First-principles data

* Ag2ZnCl4 [I-42m]: GGA-PBEsol mean electron mass 0.36 electron masses
* orthorhombic Ca$_{2}$CdS$_{3}$ [Immm]: r2SCAN+D3(BJ)-ATM mean electron mass 0.48 electron masses
* monoclinic KNaH$_{4}$N$_{2}$ [Pm]: SCAN+rVV10 (remark: doubtful: the cell isn't fully relaxed) mean electron mass 0.44 electron masses
* HfZrTiS6 [#149]: OFR2 mean electron mass 0.71 electron masses